With ωB97X-D3(BJ), we obtain for gaseous Sn(MeCp)2⁻ (doublet, rearranged, anion of: bis(methylcyclopentadienyl)tin) a shortest Sn-C distance of 2.491 Å.
With harmonic transition-state theory on rev-vdW-DF2, we obtain for the reaction SiH2I2* → SiHI2* + H* on Co/Si-terminated CoSi(100) precovered with 20.5 Co per nm² (1.17 nm² cell) (remark: this method missed its lab check on clean surfaces' barriers; the saddle is mainly another motion than the bond's breaking; further bonds break past the saddle) a log10 of the reaction probability per collision from the gas (300 °C) of 0.0.
With r2SCAN on r2SCAN+rVV10 geometries, we obtain for one N2 molecule in amorphous Ta3N5 (at one cell's lowest site, centred 1.84 Å from the nearest atom of the undisturbed glass, closest contact N to N 2.31 Å) (remark: not checked against measurements; a learned potential made the glass; bonds of the glass change; for the intact gas, which may also react with the glass) a solution energy (from the free gas, negative if bound) of 1.57 eV.
With rev-vdW-DF2, we obtain for an ordered monolayer of the carboxylic acid C19H38O2 (R-COOH → RCOO* + ½ H2, R = octadecyl) on bare Ru(0001) (5.29 molecules per nm², 1 per cell) (remark: not checked against measurements) a reaction energy per molecule (from the uncoated surface and the gas, negative if favourable) of -2.69 eV, a reaction energy per area (from the uncoated surface and the gas, negative if favourable) of -14.2 eV/nm² and a work function of the uncoated surface of 5.36 eV.